- ordered Sc0.5In0.5N (R-3m, #166), V_N^×, biaxial ε_∥ = +1.6% in (0001) ({111} in cubic indices), 28 atoms/cell, μ_i from the pure elements: DFT-PBE (remark: doubtful: it includes the strain energy of another functional's geometry) formation energy 2.6 eV
- Sn5Si (P-3m1, #164), Cu_i^×, calculated in a cell of 36 atoms: DFT-PBEsol (remark: doubtful) net spin moment of the cell 0.231 μB, largest spin moment on one atom 0.016 μB
- Heusler InCu2Sc: DFT-PBEsol lattice constant a 6.317 Å [experimental value: a = 6.362 Å (MnCu2Al type)]
- CsBrF (I4/mmm), (110) surface, 12.1 Å film: DFT-PBEsol calculated band gap 2.6 eV